First-principles data

At the r²SCAN level, the La-Mg-Ga compound La₄MgGa₂ [R3̄m] shows a real relative permittivity (n² − k²) at 633 nm of 1.4 and an absorptive part ε2 of the complex permittivity for 633 nm light of 19. According to r²SCAN, Zr₆C₂O₃N [C2/m] has a real relative permittivity (n² − k²) at 633 nm of -5.1 and an absorptive part ε2 of the complex permittivity for 633 nm light of 15.